{"compound": "TaFeBa2O6", "space_group": "P4/mmm", "method": "DFT (PBEsol)", "remark": "not the ground state", "net magnetic moment μ [μB/atom]": 0.42}
{"compound": "CrWO4", "space_group": "Immm", "system": "[001]–[010] shear strain: +3%", "method": "DFT (PBE)", "average DOS within approximately ±0.4 eV of the Fermi level [states/eV per atom]": 0.193, "largest atomic spin magnetic moment [μ_B]": 2.674, "strain-induced change in total energy [meV/atom]": 22.44, "shear stress [GPa]": 3.083}
{"compound": "PbB2GeO6", "space_group": "R-3", "method": "MACE-MPA-0 (machine-learned potential)", "remark": "without LO-TO splitting", "highest-frequency Γ mode without LO–TO splitting [cm⁻¹]": 1163}
{"compound": "Mo2GaC MAX phase", "space_group": "P63/mmc", "method": "DFT (PBEsol)", "atomic volume [A^3/atom]": 13.1}